Relaxed structures from a DFT study of the aqueous equilibrium [Pt(OH)4(H2O)2] + C3H4N2 ⇌ [Pt(C3H4N2)(OH)4(H2O)] + H2O; ligand, in any protonation state: imidazole

They can include metastable forms and fragments. Learned potentials proposed many of the starting structures.

A dissolved species (3 C, 10 H, 2 N, 5 O and 1 Pt atoms, singlet), relaxed in B3LYP-D4 in a continuum of water:
21
pbc="F F F"
Pt 1.114 -0.284 -0.031
C -3.028 0.396 0.373
C -1.825 -0.07 0.834
N -0.871 0.184 -0.133
C -1.472 0.786 -1.155
N -2.778 0.926 -0.873
H -4.02 0.397 0.816
H -1.578 -0.56 1.771
H -0.996 1.116 -2.074
O 3.055 -0.726 0.115
O 1.205 0.591 1.888
O 0.628 -2.074 0.762
O 1.557 1.527 -0.803
O 1.066 -1.072 -1.829
H -3.466 1.356 -1.49
H 3.282 -1.175 -0.715
H 1.505 1.516 1.799
H 1.873 0.149 2.444
H 1.478 -2.522 0.902
H 2.52 1.52 -0.919
H 0.751 -1.981 -1.684

A dissolved species (3 C, 10 H, 2 N, 5 O and 1 Pt atoms, singlet), relaxed in B3LYP-D4 in a continuum of water:
21
pbc="F F F"
Pt 0.41 1.096 0.358
C -0.983 -2.549 -1.248
C -0.3 -1.364 -1.342
N -0.395 -0.719 -0.123
C -1.117 -1.484 0.691
N -1.484 -2.598 0.033
H -1.152 -3.344 -1.969
H 0.243 -0.935 -2.179
H -1.375 -1.259 1.722
O 1.228 2.859 0.81
O -0.178 1.803 -1.437
O -1.285 1.681 1.158
O 2.287 0.55 -0.444
O 0.997 0.333 2.133
H 0.525 3.365 1.247
H 1.437 1.069 2.587
H 2.651 -0.237 0
H 0.108 2.73 -1.445
H -1.797 2.032 0.409
H -2.046 -3.351 0.429
H 2.225 0.322 -1.39

A dissolved species (3 C, 10 H, 2 N, 5 O and 1 Pt atoms, singlet), relaxed in B3LYP-D4 in a continuum of water:
21
pbc="F F F"
Pt 0.709 -0.945 -0.319
C -1.091 2.839 0.158
C -0.085 2.018 -0.279
N -0.403 0.723 0.08
C -1.571 0.749 0.718
N -2.007 2.019 0.779
H -1.233 3.913 0.082
H 0.828 2.258 -0.816
H -2.098 -0.109 1.127
O 0.895 -0.41 -2.199
O 0.599 -1.591 1.69
O 2.381 0.086 0.154
O 1.792 -2.582 -0.681
O -0.99 -1.938 -0.759
H 3.105 -0.548 0.029
H 0.094 -0.756 -2.627
H -0.701 -2.831 -1.004
H 0.965 -0.924 2.3
H 2.012 -2.542 -1.626
H -2.879 2.316 1.216
H -0.32 -1.744 1.976

A dissolved species (3 C, 10 H, 2 N, 5 O and 1 Pt atoms, singlet), relaxed in B3LYP-D4 in a continuum of water:
21
pbc="F F F"
Pt 0.857 0.476 -0.69
C -1.498 -1.362 2.288
C -0.302 -1.121 1.663
N -0.538 -0.259 0.609
C -1.839 0.021 0.591
N -2.442 -0.635 1.597
H -1.753 -1.974 3.149
H 0.691 -1.498 1.887
H -2.345 0.673 -0.116
O 1.992 1.003 0.827
O 2.221 1.133 -1.993
O 1.706 -1.351 -0.763
O -0.381 -0.015 -2.327
O -0.011 2.298 -0.672
H 2.618 0.268 0.933
H 0.007 0.368 -3.136
H 2.13 2.099 -1.995
H 2.466 -1.264 -1.359
H 0.235 2.714 0.169
H -3.438 -0.594 1.806
H -0.375 -0.98 -2.468

A dissolved species with 12 outer waters (3 C, 34 H, 2 N, 17 O and 1 Pt atoms, singlet), relaxed in B3LYP-D4 in a continuum of water:
57
pbc="F F F"
Pt 0.707 -0.884 -0.234
C -1.75 -2.887 2.534
C -0.531 -2.686 1.937
N -0.692 -1.707 0.977
C -1.966 -1.323 0.991
N -2.628 -2.022 1.922
H -2.057 -3.563 3.327
H 0.428 -3.161 2.121
H -2.413 -0.567 0.354
O 1.98 -0.725 1.284
O 2.079 -0.08 -1.485
O 1.401 -2.738 -0.618
O -0.675 -1.006 -1.779
O -0.011 0.967 0.197
H 2.375 -1.605 1.402
H -0.321 -0.506 -2.59
H 2.292 0.813 -1.151
H 2.277 -2.644 -1.041
H -0.098 1.01 1.168
H -3.637 -1.874 2.092
H -0.763 -1.971 -2.04
O 2.373 2.305 4.02
H 2.793 1.979 4.83
H 1.638 1.671 3.839
O -2.213 1.936 -0.909
H -1.412 1.527 -0.463
H -2.388 2.749 -0.412
O -5.2 -0.911 1.706
H -4.979 -0.42 0.878
H -5.988 -1.431 1.486
O 3.977 -1.921 -1.713
H 3.365 -1.135 -1.678
H 4.098 -2.107 -2.656
O 0.473 0.551 3.118
H -0.09 -0.036 3.645
H 1.055 -0.047 2.583
O 3.634 1.464 1.643
H 3.113 0.641 1.485
H 3.297 1.797 2.504
O -0.733 2.761 -3.173
H -0.045 3.376 -2.825
H -1.286 2.523 -2.395
O 0.5 0.365 -3.636
H 0.095 1.263 -3.513
H 1.239 0.32 -2.976
O -4.556 0.478 -0.624
H -4.584 -0.119 -1.387
H -3.705 0.972 -0.723
O -0.516 -3.613 -2.194
H 0.271 -3.466 -1.59
H -1.151 -4.129 -1.674
O 2.063 2.592 -0.334
H 2.7 2.364 0.383
H 1.239 2.087 -0.099
O 1.28 4.42 -2.178
H 1.672 3.821 -1.495
H 1.975 4.533 -2.844
